DFT results

Au9MnTi2 [P4/mmm] / PBEsol (remark: without LO-TO splitting) / highest Γ-point phonon frequency: 195 cm-1
Re2YLaCSi2 [Cm] / PET-OMat-S (machine-learned potential) (remark: without LO-TO splitting) / highest Γ-point phonon frequency: 816 cm-1
GaTi8C4 [I4/m] / PET-OMAD-S (machine-learned potential) (remark: without LO-TO splitting) / highest Γ-point phonon frequency: 684 cm-1
Mo2TaS5Te [P3m1] / r²SCAN+D3(BJ) (remark: without LO-TO splitting) / highest Γ-point phonon frequency: 453 cm-1
ordered Mo0.5W0.5O3 [P4mm] / vdW-DF (remark: without LO-TO splitting) / highest Γ-point phonon frequency: 972 cm-1
SnTiS4 [I-4] / PBEsol (remark: without LO-TO splitting) / highest Γ-point phonon frequency: 421 cm-1
SnBrCl [Cmmm] / PBEsol (remark: without LO-TO splitting) / highest Γ-point phonon frequency: 210 cm-1
In2SnC [P63/mmc] / MACE-MPA-0 (machine-learned potential) (remark: without LO-TO splitting) / highest Γ-point phonon frequency: 310 cm-1
PbTi4SiC2 [P-6m2] / PET-OMAD-S (machine-learned potential) (remark: without LO-TO splitting) / highest Γ-point phonon frequency: 629 cm-1
IrNi3 [Immm] / MACE-MPA-0 (machine-learned potential) (remark: without LO-TO splitting) / highest Γ-point phonon frequency: 268 cm-1
Ni2MnNb [I4/mmm] / MACE-MPA-0 (machine-learned potential) (remark: without LO-TO splitting) / highest Γ-point phonon frequency: 249 cm-1
FeNb8 [Fmmm] / PBEsol (remark: without LO-TO splitting) / highest Γ-point phonon frequency: 223 cm-1
CuPt2Co3 [C2/m] / MACE-MPA-0 (machine-learned potential) (remark: without LO-TO splitting) / highest Γ-point phonon frequency: 223 cm-1
Fe7Al [I4/mmm] / r2SCAN (remark: doubtful; without LO-TO splitting) / highest Γ-point phonon frequency: 365 cm-1
YZrGe [P4/nmm] / PBEsol (remark: without LO-TO splitting) / highest Γ-point phonon frequency: 234 cm-1
ordered Mg0.25Zn0.75Pt [I4/mmm] / PET-OMAD-S (machine-learned potential) (remark: without LO-TO splitting) / highest Γ-point phonon frequency: 315 cm-1
TiNaSe4 [P2_1/c], under biaxial strain of +3% in the (010) plane, other dimensions fixed / PBEsol (remark: without LO-TO splitting) / highest Γ-point phonon frequency: 327 cm-1
TaRhCoZn [I-4m2] / SevenNet-0 (machine-learned potential) (remark: without LO-TO splitting) / highest Γ-point phonon frequency: 182 cm-1
PdCoPt4 [Pmmm] / SevenNet-l3i5 (machine-learned potential) (remark: without LO-TO splitting) / highest Γ-point phonon frequency: 187 cm-1
PdSn6 [P4/mmm] / HSE06 (remark: without LO-TO splitting) / highest Γ-point phonon frequency: 137 cm-1
In3Sb2Te [P6_3/mmc] / PET-MAD-S 1.6 (machine-learned potential) (remark: without LO-TO splitting) / highest Γ-point phonon frequency: 120 cm-1
SrCaAu2Al2 [P-3m1] / PET-OMat-S (machine-learned potential) (remark: without LO-TO splitting) / highest Γ-point phonon frequency: 255 cm-1
K2PdMg2Cl8 [C2/m] / PET-OMat-S (machine-learned potential) (remark: without LO-TO splitting) / highest Γ-point phonon frequency: 362 cm-1
HfTi3Si2Ge2 [Pm] / PET-MAD-S 1.6 (machine-learned potential) (remark: without LO-TO splitting) / highest Γ-point phonon frequency: 436 cm-1
Nb2W5 [R-3m] / MACE-MPA-0 (machine-learned potential) (remark: without LO-TO splitting) / highest Γ-point phonon frequency: 235 cm-1
Np [P4/nmm] / PBEsol (remark: without LO-TO splitting) / highest Γ-point phonon frequency: 152 cm-1
FeNa2H4 [I4/mmm] / PBEsol (remark: without LO-TO splitting) / highest Γ-point phonon frequency: 1622 cm-1
FeNbAs [P-62m] / LDA (remark: not the ground state; without LO-TO splitting) / highest Γ-point phonon frequency: 308 cm-1
SnCs2Cl2At2 [I4/mmm] / PBEsol (remark: without LO-TO splitting) / highest Γ-point phonon frequency: 111 cm-1
hcp Cu, under biaxial strain of +1.5% in the (0001) plane / PBEsol (remark: without LO-TO splitting) / highest Γ-point phonon frequency: 261 cm-1
Al2GaP3 [P3m1], +0.8% axial strain in the [0001] direction / r2SCAN (remark: without LO-TO splitting) / highest Γ-point phonon frequency: 448 cm-1
C5H12N2S [P2_1/c], P = 2 GPa / rVV10 (remark: doubtful: the cell isn't fully relaxed; without LO-TO splitting) / highest Γ-point phonon frequency: 3227 cm-1